DFT results

amorphous In-Ga-Zn-O (In:Ga:Zn = 3:1:2), O atom (bonded to 2 In and 2 Zn; 3.76 Å from the defect) at interstitial H (charge +1; as a hydroxyl; nearest metals In at 2.6 Å, In at 2.6 Å, In at 2.7 Å, In at 3.1 Å and In at 3.3 Å) by LAK on r2SCAN geometries (remark: such values missed their lab check; a learned potential made the glass) => NQCC C_Q for ¹⁷O -2.84 MHz
adsorbed CF2 on a fluorinated wz-ZnO (10-10) surface carrying 11.9 F atoms per nm², intact molecule, surface coverage 0.75 nm^-2 by ωB97M-V//r2SCAN+rVV10 (remark: not checked against measurements; the surface is metastable, as it has a lower form; at best metastable, as a reacted form is lower in r2SCAN+rVV10; a bond of the surface opens) => adsorbate binding energy Eb (more negative = stronger binding) -1.72 eV